{"formula": "LaAl3O6", "sg": "C2/c", "case": "(10-1) surface", "xc": "band alignment in G0W0 (on r2SCAN's bands)", "ionisation energy by G0W0 at the most stable face [eV]": 8.70, "electron affinity by G0W0 at the most stable face [eV]": 1.81}
{"formula": "Cs3BS3 (01-12) surface", "sg": "R-3c, No. 167", "xc": "G0W0@r2SCAN, with the vacuum from r2SCAN", "ionisation energy by G0W0 at the most stable face [eV]": 5.18, "electron affinity by G0W0 [eV]": 1.04}